Computed values

calcium manganese phosphide (CaMn2P2) (space group P-3m1); r²SCAN; heat of formation -1.0 eV/atom
rubidium neptunium chloride (RbNpCl5) (space group C2/c); r2SCAN+rVV10; heat of formation -2.2 eV/atom
Cs2AcPuO6 (space group Fm-3m); r²SCAN; heat of formation -2.7 eV/atom
Cu6I5Cl (space group P3m1); r2SCAN+rVV10; heat of formation -0.2 eV/atom
vanadium cobalt germanide (VCoGe) (space group Pnma); r²SCAN; heat of formation -0.3 eV/atom
calcium rhodium silicide (CaRh2Si2) (space group I4/mmm); r²SCAN; heat of formation -1.0 eV/atom
ZrPdAl intermetallic (space group Cmcm); r²SCAN; heat of formation -0.8 eV/atom
BaSr5Mg4 (space group P4/mmm); r²SCAN; heat of formation 0.0 eV/atom